DFT results

rhombohedral Hf3Si3N8 (No. 166) by PET-OMat-S+D3(BJ) (machine-learned potential) -> wavenumber of the lowest-lying optical phonon at the Brillouin zone centre (negative if imaginary) 108.0 cm⁻¹